- elementary step CH₃C(C)CHC(CH₃)CHO* + * → CH₃C(C)CHC(CH₃)CO* + H* on Ru(0001): rev-vdW-DF2 breaking C-H bond distance at the TS 1.46 Å, modulus of the imaginary harmonic frequency of the transition structure on a rigid slab 695 1/cm, q_Bader(ads) at the TS -1.04 e, ZPE correction to Ea,fwd -0.13 eV